First-principles data

At the hybrid DFT (HSE06) level, Ga3Al5As4Sb4 (R3m) shows a calculated energy gap of 0.56 eV.